Simulation summary

A neutral C interstitial in Hf10In3Sb3 in P-62m (32-atom cell) was studied in r2SCAN, where its maximum host-atom displacement Δr_max equals 0.141 angstrom.
The neutral Cl(i) defect in LaSeCl in Pnma, #62 (24-atom cell) was studied in r2SCAN, where its maximum host-atom displacement Δr_max equals 1.580 angstrom.
Within r2SCAN, a neutral Sr interstitial in SrPd2In in R-3m (32-atom cell) is found to have a maximum host-atom displacement Δr_max of 1.373 angstrom.
A neutral Nb interstitial in ScAlNb2O8 in Cm (36-atom cell) was studied in r2SCAN, where its maximum host-atom displacement Δr_max equals 0.681 angstrom.
Within r2SCAN, a neutral Li interstitial in B5N4P in Imm2 (70-atom cell) is found to have a maximum host-atom displacement Δr_max of 0.176 angstrom.
The neutral H(i) defect in LaRhZn11 in P-1, #2 (26-atom cell) was studied in r2SCAN, where its maximum host-atom displacement Δr_max equals 0.126 angstrom.
A neutral B interstitial in Pd12AgSn3 in P4/mmm (32-atom cell) was studied in r2SCAN, where its maximum host-atom displacement Δr_max equals 0.162 angstrom.
Within r2SCAN, the neutral C(i) defect in MgTi2Pt2 in P4/mbm, #127 (30-atom cell) is found to have a maximum host-atom displacement Δr_max of 0.308 angstrom.
The neutral B(i) defect in Ca8Sb5P in I-4, #82 (28-atom cell) was studied in r2SCAN, where its maximum host-atom displacement Δr_max equals 0.724 angstrom.
The neutral Va(O) defect (site 3 of 12) in rubidium hydrogen selenate in P1, #1 (42-atom cell) was studied in HSE06, where its maximum host-atom displacement Δr_max equals 1.215 angstrom.
Within r2SCAN, a neutral Ge interstitial in Sn2Si5C6Ge in P1 (28-atom cell) is found to have a maximum host-atom displacement Δr_max of 0.960 angstrom.
Within r2SCAN, a neutral H interstitial in HfTiGe2O8 in Imm2 (24-atom cell) is found to have a maximum host-atom displacement Δr_max of 0.227 angstrom.
Within r2SCAN, the neutral Ge(i) defect in WPt2Ge3 in Pmc21, #26 (24-atom cell) is found to have a maximum host-atom displacement Δr_max of 1.568 angstrom.
The neutral C(i) defect in Ti4AlSiC2 in P-6m2, #187 (32-atom cell) was studied in r2SCAN, where its maximum host-atom displacement Δr_max equals 0.156 angstrom.
Within HSE06, the neutral Ba(i) defect in BaSrGeO4 in P21/m, #11 (28-atom cell) is found to have a maximum host-atom displacement Δr_max of 1.302 angstrom.
A neutral C interstitial in MnHfAs2 in P-3m1 (32-atom cell) was studied in r2SCAN, where its maximum host-atom displacement Δr_max equals 0.758 angstrom.